2 added F at a regular Ge-Ge bond near the GeO2/Ge(001) interface (depth in Ge = 1.1 Å, relative to interface 1) was studied in hybrid DFT (HSE06) (remark: one site in one model; not checked against measurements), where its binding energy (positive if bound) relative to 2 separate atoms of interstitial F 7.5 Å into the Ge (Fermi level at the VBM of Ge) equals 2.73 eV, its binding energy (positive if bound) relative to 2 separate atoms of interstitial F 7.5 Å into the Ge (Fermi level at mid-gap of Ge) equals 2.48 eV and its binding energy (positive if bound) relative to 2 separate atoms of interstitial F 7.5 Å into the Ge (Fermi level at the CBM of Ge) equals 1.81 eV.